Crystal, Symmetry, Method, Remark, Highest-frequency Γ mode without LO–TO splitting [cm⁻¹]
Mn2Fe4Co, R3m, PET-OMat-S (machine-learned potential), without LO-TO splitting, 262
monoclinic Ti3Pd7, No. 12, MEAM (force field), without LO-TO splitting, 262